Computed values

## amorphous 1:4:1 indium-gallium-zinc oxide, Ga atom (neighbours O at 1.93, 1.99, 2.03 and 2.05 Å; H at 1.82 Å; nearest metal Ga at 2.97 Å; 1.67 Å from the defect) at an O vacancy holding one H (charge 0; as H on metal; the missing O was bonded to 2 Ga; nearest metals Ga at 1.7 Å, Ga at 2.1 Å, Ga at 2.7 Å, Zn at 2.8 Å and Zn at 3.1 Å)
HSE06 on r²SCAN geometries results
remark: a learned potential made the glass; it may ionize in a larger cell; this form is never the stable one in HSE06
net s spin on the atom (in its PAW sphere): 0.044 electrons
net p spin on the atom (in its PAW sphere): 0.042 electrons
net d spin on the atom (in its PAW sphere): 0.013 electrons

## cobalt silicide CoSi2 in Fm-3m, #225, H_{i}, lowest-energy site, H referenced to gas-phase H2
r²SCAN+rVV10 on rescaled r²SCAN geometries results
remark: not checked against measurements
solution energy (without zero-point energy): 0.87 eV
solution energy (with zero-point energy from r2SCAN): 0.94 eV